Calculated properties

formula & symmetry & case & functional & calculated smallest direct gap [eV] \\
\hline
tetragonal Be2 Hg1 Mg2 S5 & I$\bar{4}$m2 & at 1.5 GPa & HSEsol & 3.069 \\